First-principles data

HSE06-D3(BJ)//r2SCAN+rVV10 predicts that the etch step (*Si)SiF3 + F(g) → *Si• + SiF4(g) (F• breaking the last Si-Si back bond; once the site has reacted with 2 HF) on mono-H-terminated Si(110), one H per top-layer Si (1.25 nm² supercell) (remark: this method missed its lab check on barriers; no saddle was found; semilocal DFT tends to lower or remove radicals' barriers) has an overall barrier (largest rise from any state to a later one, desorption included) of 0.27 eV. r2SCAN+rVV10 on rescaled rev-vdW-DF2 geometries predicts that outward diffusive transport of B at the mixed Ni–Si termination of NiSi(111) (axes b < a < c, 1.3 B atoms/nm², from its most stable site up to 2.15 Å deep to that on the surface) (remark: not checked against measurements) has an overall barrier (without zero-point energy) of 0.03 eV.